At the DFT-r2SCAN level, Al7Au24KLa16 (space group Cm) shows a formation energy per atom of -0.82 eV atom⁻¹.
At the DFT-r2SCAN level, AuLa2Si2 (space group C2/m) shows a formation energy per atom of -0.86 eV atom⁻¹.